Simulation summary

[vdW-DF3-opt2] rhombohedral ScHCl in R-3m, No. 166, neutral Cl vacancy (V_Cl), 24-site supercell, all Δμ = 0 relative to the elemental phases (remark: doubtful: it includes the strain energy of another functional's geometry): E_f = 4.44 eV
[DFT (PBEsol)] cubic AlCuIrMg in F-43m, No. 216, Ir-site Ru (Ru_Ir), 1/8 substitution (remark: doubtful): D(E) averaged from about 0.4 eV below to about 0.4 eV above EF = 0.371 states/eV per atom